The reaction O-H* + Si2H6 → O-SiH3* + SiH4 on amorphous Al₂O₃ with 7.2 OH/nm² (1.11 nm² surface unit cell, gas-phase pressure of 10 Pa) was studied in transition-state theory on optB88-vdW//r2SCAN+rVV10 (remark: r2SCAN+rVV10 missed its lab check on sticking probabilities; one patch of a glass that a learned potential made; other bonds change too; the slab has a lower form), where its log10(k_−1/s⁻¹) for the reverse step at 250 °C equals -8.6 and its base-10 logarithm of the reactive sticking coefficient, 250 °C equals -8.1.
The reaction HfCl4 → HfCl3* + Cl* at a full inhibitor layer of butanethiol (bound by BuSH → C4H9S* + ½ H2; 5.6 per nm²) on clean TiN(100) (1.78 nm² surface unit cell, gas-phase pressure of 10 Pa) was studied in transition-state theory on r2SCAN+rVV10 (remark: not checked against measurements; from a constrained structure, not a true saddle; other bonds change too; the inhibitors move aside, over an unknown barrier; the reference layer relaxed to a lower form; the top may be a constrained point on the way into the layer; with estimated vibrations), where its log10(k_−1/s⁻¹) for the reverse step at 250 °C equals -3.2.
The reaction Mo(C6H6)2 → C12H11Mo* + H* (by C-H scission) on clean Ru(0001) (1.01 nm² surface unit cell, gas-phase pressure of 10 Pa) was studied in transition-state theory on optB88-vdW//r2SCAN+rVV10 (remark: r2SCAN+rVV10 missed its lab check on sticking probabilities; crowded by its periodic images), where its log10(k_−1/s⁻¹) for the reverse step at 250 °C equals 7.8.
The reaction Hf(MeCp)2Me(OMe) → Hf(MeCp)2(OMe)* + Me* (Hf(MeCp)2Me(OMe) = methoxo(methyl)bis(methylcyclopentadienyl)hafnium) at a full inhibitor layer of butylphosphonic acid (bound by BuPO3H2 → PC4H10O3* + ½ H2; 5.4 per nm²) on clean Cu(111) (1.48 nm² surface unit cell, gas-phase pressure of 10 Pa) was studied in transition-state theory on rev-vdW-DF2//r2SCAN+rVV10 (remark: not checked against measurements; a product has no bond to the surface, and might desorb; a surface atom is drawn up, over an unknown barrier; from a constrained structure, not a true saddle; the inhibitors move aside, over an unknown barrier; the top may be a constrained point on the way into the layer; with estimated vibrations), where its log10(k_−1/s⁻¹) for the reverse step at 250 °C equals 8.5.
Within transition-state theory on optB88-vdW//r2SCAN+rVV10, the reaction MoCl5 → MoCl4* + Cl* at a full inhibitor layer of acetic acid (bound by AcOH → C2H3O2* + ½ H2; 7.4 per nm²), less one molecule per cell, on bare W(110) (1.48 nm² cell, gas at 10 Pa) (remark: not checked against measurements; a product has no bond to the surface, and might desorb; each molecule is taken to wait as the bound ion; the inhibitors move aside, over an unknown barrier; with estimated vibrations) is found to have a log10(k_−1/s⁻¹) for the reverse step at 400 °C of 4.9.
The reaction MoCl5 → MoCl4* + Cl* at a full inhibitor layer of 1-hexyne (bound by BuCCH → C6H9* + ½ H2; 5.9 per nm²), less one molecule per cell, on clean Mo(110) (1.54 nm² surface unit cell, gas-phase pressure of 10 Pa) was studied in transition-state theory on r2SCAN+rVV10 (remark: not checked against measurements; from a constrained structure, not a true saddle; other bonds change too; the inhibitors move aside, over an unknown barrier; the rate leaves out the wait in a deeper state, so may be far too fast; the top may be a constrained point on the way into the layer; with estimated vibrations), where its log10(k_−1/s⁻¹) for the reverse step at 400 °C equals 2.9.
The reaction [C6H5S]* + HfCl4 → Cl* + [C6H5S]HfCl3 at a full inhibitor layer of benzenethiol (bound by PhSH + OH* → C6H5S* + H2O; 4.2 per nm²), less one molecule per cell, on amorphous HfO₂ with 6.7 OH/nm² (1.19 nm² surface unit cell, gas-phase pressure of 10 Pa) was studied in transition-state theory on rev-vdW-DF2//r2SCAN+rVV10 (remark: not checked against measurements; from a constrained structure, not a true saddle; in the adsorbed product the ligand only bridges to the surface; one patch of a glass that a learned potential made; the products lie above the transition state; with estimated vibrations), where its log10(k_−1/s⁻¹) for the reverse step at 250 °C equals 10.9.
The reaction APTES → SiC9H23NO3* (in which the surface's N-Si bond parts; APTES = (3-aminopropyl)triethoxysilane) on amorphous Si₃N₄ with surface densities of 4.3 NH₂ and 4.3 NH per nm² (1.16 nm² surface unit cell, gas-phase pressure of 10 Pa) was studied in transition-state theory on HSE06-D3(BJ)//r2SCAN+rVV10 (remark: r2SCAN+rVV10 missed its lab check on sticking probabilities; its edge-sharing tetrahedra may be unusually reactive; one patch of a glass that a learned potential made; other bonds change too; the slab has a lower form; with estimated vibrations), where its log10(k_−1/s⁻¹) for the reverse step at 250 °C equals -3.2.
Within transition-state theory on HSE06-D3(BJ)//r2SCAN+rVV10, the reaction O-H* + Hf(NMe2)4 → O-Hf(NMe2)3* + HNMe2 (Hf(NMe2)4 = tetrakis(dimethylamido)hafnium) at a full inhibitor layer of acetic acid (bound by AcOH + OH* → C2H3O2* + H2O; 4.5 per nm²), less one molecule per cell, on hydroxylated m-ZrO₂(1̄11) surface (4.5 bridging OH/nm²) (1.33 nm² surface unit cell, gas-phase pressure of 10 Pa) (remark: not checked against measurements; from a constrained structure, not a true saddle; with estimated vibrations) is found to have a log10(k_−1/s⁻¹) for the reverse step at 250 °C of 9.8 and a base-10 logarithm of the reactive sticking coefficient, 250 °C of -2.3.
Within transition-state theory on rev-vdW-DF2//r2SCAN+rVV10, the reaction O-H* + MoF6 → O-MoF5* + HF on 4H-SiC(0001) surface with one OH group bonded to each topmost Si (0.98 nm² surface unit cell, gas-phase pressure of 10 Pa) (remark: this method missed its lab check on sticking probabilities; a higher saddle may lie on the way; on the hexagonally stacked one of this polytype's two terraces) is found to have a log10(k_−1/s⁻¹) for the reverse step at 250 °C of 7.9 and a base-10 logarithm of the reactive sticking coefficient, 250 °C of -6.8.
Within transition-state theory on HSE06-D3(BJ)//r2SCAN+rVV10, the reaction Ru(EtCp)2 → C14H17Ru* + H* (by C-H scission; Ru(EtCp)2 = bis(ethylcyclopentadienyl)ruthenium) at a full inhibitor layer of acetic acid (bound by AcOH + OH* → C2H3O2* + H2O; 5.6 per nm²) on Cu₂O(100) with 5.6×10¹⁴ cm⁻² bridging OH (copper native oxide model) (1.43 nm² surface unit cell, gas-phase pressure of 10 Pa) (remark: not checked against measurements; a higher saddle may lie on the way; its electronic state is in doubt; other bonds change too; with estimated vibrations) is found to have a log10(k_−1/s⁻¹) for the reverse step at 250 °C of 8.5.
Within transition-state theory on rev-vdW-DF2//r2SCAN+rVV10, the reaction O-H* + Hf(NMe2)4 → O-Hf(NMe2)3* + HNMe2 (Hf(NMe2)4 = tetrakis(dimethylamido)hafnium) at a full inhibitor layer of butyltrihydroxysilane (bound by Si(nBu)(OH)3 + H* → SiC4H11O2* + H2O; 2.8 per nm²), less one molecule per cell, on amorphous SiO2 with 4.1 OH per nm² (1.45 nm² cell, gas at 10 Pa) (remark: not checked against measurements; from a constrained structure, not a true saddle; one patch of a glass that a learned potential made; the slab has a lower form; with estimated vibrations) is found to have a log10(k_−1/s⁻¹) for the reverse step at 250 °C of 3.8 and a base-10 logarithm of the reactive sticking coefficient, 250 °C of 0.0.